Computed values

formula	space group	method	remark	result
tetragonal RhPd5	P4/mmm	DFT (r2SCAN)	metallic, and in good metals electrons carry most of the heat	K/G 2.69; longitudinal sound velocity 4.90 km/s; S-wave velocity VS 2.44 km/s; average sound velocity 2.74 km/s; Debye temperature 332 K; lower limit of lattice thermal conductivity 0.90 W/(m·K)
monoclinic Nb2NiP	P21/m	DFT (r2SCAN)	-	DOS at the Fermi level 0.53 per eV per atom
orthorhombic Y2Ag3Au2	Cmmm	DFT (r2SCAN)	-	C_abs/V of a small sphere in water (400–700 nm) 23 μm²/μm³; C_abs/V of a small sphere in water (700–1350 nm) 6.2 μm²/μm³
trigonal Ba4FeRh2O9	P321	r2SCAN+U	-	energy separation between the spin-up and spin-down valence band maxima 0.06 eV; energy separation between the spin-up and spin-down conduction band minima 0.01 eV
V2RuGe	P21/m	DFT (r2SCAN)	-	electric field gradient Vzz at Ru -5.64 ×10²¹ V/m²; Ru-site field-gradient asymmetry parameter 0.69; Ru quadrupolar coupling magnitude 62.7 MHz; Ru NQR frequency ν_NQR (highest line) 17.5 MHz; electric field gradient Vzz at Ge -3.02 ×10²¹ V/m²; Ge-site field-gradient asymmetry parameter 0.71
Cs2KAl3F12	R-3m	DFT (r2SCAN)	-	band-gap shift per unit pressure 154 meV/GPa; calculated hydrostatic deformation potential of the gap (dE_g/dlnV) -6.76 eV; calculated direct band gap deformation potential ∂Eg,dir/∂ln V -6.76 eV; incompressibility K 43.8 GPa
monoclinic SrCa3Cu	P21/m	DFT (r2SCAN)	-	electric field gradient Vzz at Sr -1.52 ×10²¹ V/m²; Sr-site field-gradient asymmetry parameter 0.30; Sr quadrupolar coupling magnitude 11.2 MHz; Sr NQR frequency ν_NQR (highest line) 1.86 MHz; electric field gradient Vzz at Cu 2.74 ×10²¹ V/m²; Cu-site field-gradient asymmetry parameter 0.72
tetragonal Sc4Ag3	I4/mmm	DFT (r2SCAN)	-	interband ε2 at 3 eV 9.6; interband ε2 at 5 eV 5.7
tetragonal ScNi2Al2	P4/nmm	DFT (r2SCAN)	-	DOS at the Fermi level 0.54 per eV per atom
tetragonal BaAuIn2Al	I4mm	DFT (r2SCAN)	-	V/N 26.1 Å³ per atom
triclinic BaVO3(IO3)	P1	r2SCAN+SOC	-	valence-band spin splitting 4 meV; conduction band spin-splitting energy 64 meV
KMn(HCO2)3	C2/c	r2SCAN+U	-	electric field gradient Vzz at K 2.39 ×10²¹ V/m²; K-site field-gradient asymmetry parameter 0.23; K quadrupolar coupling magnitude 3.49 MHz; K NQR frequency ν_NQR (highest line) 1.76 MHz; electric field gradient Vzz at Mn 1.50 ×10²¹ V/m²; Mn-site field-gradient asymmetry parameter 0.06